First-principles data

Al₈Hf₃Sc [No. 156]
functional: r2SCAN
electronic density of states near the Fermi level (within about 0.4 eV): 0.380 states/eV per atom

Ga₃AgPtPd₃La₂ [No. 8]
functional: HSE06
remark: doubtful: it includes the strain energy of another functional's geometry
enthalpy of formation: -0.88 eV atom⁻¹